DFT results

orthorhombic ordered Hf0.5Ti0.5O2 (0 1 0) (P2_12_12), t_film = 7.6 Å / MACE-MPA-0 (machine-learned potential) / surface energy 1.11 J/m2